With rSCAN, we obtain for Sc2InN3 (P-3m1) (+1% uniaxial strain along [0001]) an E(ε) − E(0) of 1.275 meV per atom and a uniaxial stress σ (positive in tension) of 3.608 GPa. Calculations on B3 beryllium telluride (ε$_{biax}$ = +1.5% in the (111) plane) with GGA-PBEsol yield an E(ε) − E(0) of 3.889 meV per atom and a half-trace of the in-plane stress tensor (compression negative) of 2.040 GPa. With DFT-LDA, we obtain for ZnMg$_2$As$_2$ (P3m1) (-2.25% biaxial strain in (0001), no Poisson relaxation) an E(ε) − E(0) of 11.20 meV per atom and a half-trace of the in-plane stress tensor (compression negative) of -4.332 GPa. With r²SCAN, we obtain for ZnAl2O4 spinel (Fd-3m) (-2.25% uniaxial strain along [110], other dimensions held) an E(ε) − E(0) of 5.922 meV per atom and a uniaxial stress σ (positive in tension) of -9.100 GPa. With MACE-MPA-0 (machine-learned potential), we obtain for pyrochlore Sc2Si2O7 (Fd-3m) (-1% biaxial strain in the (111) plane) an E(ε) − E(0) of 2.420 meV per atom and a half-trace of the in-plane stress tensor (compression negative) of -4.212 GPa. With rVV10, we obtain for rhombohedral bismuth telluride (R-3m) (-3% axial strain in the [11-20] direction) an E(ε) − E(0) of 4.710 meV per atom and a uniaxial stress σ (positive in tension) of -1.404 GPa. Calculations on zinc-blende GaAs (F-43m) (+2% biaxial strain in the (110) plane, other dimensions held) with Tersoff (force field) yield an E(ε) − E(0) of 9.334 meV per atom and a half-trace of the in-plane stress tensor (compression negative) of 3.174 GPa. With TM, we obtain for ordered Al$_{0.75}$In$_{0.25}$Se (Pm-3m) (+1.6% axial strain in the [110] direction) an E(ε) − E(0) of 0.523 meV per atom and a uniaxial stress σ (positive in tension) of 0.413 GPa. With GGA-PBEsol, we obtain for ordered In$_{0.5}$Ga$_{0.5}$AlO$_3$ (R-3) (+0.5% axial strain in the [0001] direction) an E(ε) − E(0) of 0.208 meV per atom and a uniaxial stress σ (positive in tension) of 1.258 GPa. With r²SCAN, we obtain for BiRbK$_2$F$_6$ (R3) (ε$_{biax}$ = +2% in the (11-20) plane) an E(ε) − E(0) of 1.496 meV per atom and a half-trace of the in-plane stress tensor (compression negative) of 0.570 GPa. Calculations on Al$_3$P$_2$As (I-4m2) (+3% biaxial strain in (001), no Poisson relaxation) with r2SCAN+D4 yield an E(ε) − E(0) of 22.01 meV per atom and a half-trace of the in-plane stress tensor (compression negative) of 5.275 GPa. Calculations on TeSeO6 (R-3) (+2.4% uniaxial strain along [0001]) with rev-vdW-DF2 yield an E(ε) − E(0) of 3.547 meV per atom and a uniaxial stress σ (positive in tension) of 4.496 GPa.